Task: estimate the the study of doping limits (r²SCAN+rVV10, against HSE06's band edges) result for AlTe in P63/mmc.
Answer: p-type doping limit above the VBM -0.47 eV

Task: estimate the the study of doping limits (r²SCAN, against HSE06's band edges) result for CuCdGaS3 in P-4.
Answer: p-type doping limit above the VBM 0.33 eV, n-type dopability limit below the conduction-band minimum (CBM) 0.35 eV and larger of the doping-limit offsets E_C − E_lim(n) and E_lim(p) − E_V 0.35 eV

Task: estimate the the study of doping limits (r²SCAN, against HSE06's band edges) result for Y2O2(CN2) in P-3m1.
Answer: p-type doping limit above the VBM 2.11 eV

Q: What does the study of doping limits (r²SCAN+rVV10, against HSE06's band edges) give for rhombohedral Tm2(CN2)3?
A: The p-type doping limit above the VBM is 1.89 eV, the n-type dopability limit below the conduction-band minimum (CBM) is 0.87 eV and the larger of the doping-limit offsets E_C − E_lim(n) and E_lim(p) − E_V is 1.89 eV.

Q: What does the study of doping limits (r²SCAN, against HSE06's band edges) give for Sr2(O2)F2 in C2/m?
A: The p-type doping limit above the VBM is -0.12 eV, the n-type dopability limit below the conduction-band minimum (CBM) is 3.63 eV and the lower of the n-type and p-type doping limits is -0.12 eV.

Task: estimate the the study of doping limits (r²SCAN+rVV10, against HSE06's band edges) result for K3OBr in Pm-3m.
Answer: p-type doping limit above the VBM -0.07 eV

Q: What does the study of doping limits (r²SCAN+rVV10, against HSE06's band edges) give for MgZnS2 in Pna21?
A: The p-type doping limit above the VBM is 0.09 eV, the n-type dopability limit below the conduction-band minimum (CBM) is 0.36 eV and the larger of the doping-limit offsets E_C − E_lim(n) and E_lim(p) − E_V is 0.36 eV.

Q: What does the study of doping limits (r²SCAN, against HSE06's band edges) give for La2SnO5 in Pnma?
A: The p-type doping limit above the VBM is 1.40 eV and the n-type dopability limit below the conduction-band minimum (CBM) is 0.78 eV.

Q: What does the study of doping limits (r²SCAN, against HSE06's band edges) give for CaLaAlO4 in Cmcm?
A: The p-type doping limit above the VBM is 1.35 eV and the n-type dopability limit below the conduction-band minimum (CBM) is 0.40 eV.

Task: estimate the the study of doping limits (r²SCAN, against HSE06's band edges) result for Al2SeO6 in P42/mnm.
Answer: p-type doping limit above the VBM 0.12 eV

Q: What does the study of doping limits (r²SCAN+rVV10, against HSE06's band edges) give for In3AlO6 in Ia-3?
A: The p-type doping limit above the VBM is 0.73 eV and the n-type dopability limit below the conduction-band minimum (CBM) is -0.85 eV.

Q: What does the study of doping limits (r²SCAN+rVV10, against HSE06's band edges) give for Cu2GeSeS2 in Cc?
A: The p-type doping limit above the VBM is -0.48 eV, the n-type dopability limit below the conduction-band minimum (CBM) is 0.22 eV and the larger of the doping-limit offsets E_C − E_lim(n) and E_lim(p) − E_V is 0.22 eV.

Task: estimate the the study of doping limits (r²SCAN, against HSE06's band edges) result for BeSiP2 in I-42d.
Answer: p-type doping limit above the VBM 0.00 eV and n-type dopability limit below the conduction-band minimum (CBM) -0.36 eV

Q: What does the study of doping limits (r²SCAN+rVV10, against HSE06's band edges) give for chalcopyrite MgSnP2?
A: The p-type doping limit above the VBM is 0.65 eV and the n-type dopability limit below the conduction-band minimum (CBM) is 0.24 eV.

Task: estimate the the study of doping limits (r²SCAN, against HSE06's band edges) result for Zn2SnSe4 in I-4.
Answer: p-type doping limit above the VBM 0.42 eV, n-type dopability limit below the conduction-band minimum (CBM) -0.07 eV and larger of the doping-limit offsets E_C − E_lim(n) and E_lim(p) − E_V 0.42 eV

Task: estimate the the study of doping limits (r²SCAN, against HSE06's band edges) result for chalcopyrite InGaP2.
Answer: p-type doping limit above the VBM -0.47 eV, n-type dopability limit below the conduction-band minimum (CBM) -0.33 eV and larger of the doping-limit offsets E_C − E_lim(n) and E_lim(p) − E_V -0.33 eV

Q: What does the study of doping limits (r²SCAN, against HSE06's band edges) give for Ba3SnO4 in Pmn21?
A: The p-type doping limit above the VBM is 0.82 eV.

Task: estimate the the study of doping limits (r²SCAN+rVV10, against HSE06's band edges) result for Sc2SnSe4 in Fd-3m.
Answer: p-type doping limit above the VBM -0.39 eV

Task: estimate the the study of doping limits (r²SCAN+rVV10, against HSE06's band edges) result for Sm2O2Te in I4/mmm.
Answer: p-type doping limit above the VBM -0.48 eV

Q: What does the study of doping limits (r²SCAN, against HSE06's band edges) give for Zn3BeS4 in I-42m?
A: The p-type doping limit above the VBM is -0.21 eV, the n-type dopability limit below the conduction-band minimum (CBM) is 0.71 eV and the larger of the doping-limit offsets E_C − E_lim(n) and E_lim(p) − E_V is 0.71 eV.

Task: estimate the the study of doping limits (r²SCAN, against HSE06's band edges) result for SrLa3MgAlO8 in Amm2.
Answer: p-type doping limit above the VBM 1.69 eV

Task: estimate the the study of doping limits (r²SCAN, against HSE06's band edges) result for ZnAl2S4 in I-4.
Answer: p-type doping limit above the VBM 1.33 eV and n-type dopability limit below the conduction-band minimum (CBM) 0.59 eV

Q: What does the study of doping limits (r²SCAN, against HSE06's band edges) give for ZnBeO2 in Pna21?
A: The p-type doping limit above the VBM is 0.59 eV, the n-type dopability limit below the conduction-band minimum (CBM) is 0.09 eV and the lower of the n-type and p-type doping limits is 0.09 eV.

Task: estimate the the study of doping limits (r²SCAN+rVV10, against HSE06's band edges) result for AlI3Cl6 in C2/c.
Answer: p-type doping limit above the VBM 0.22 eV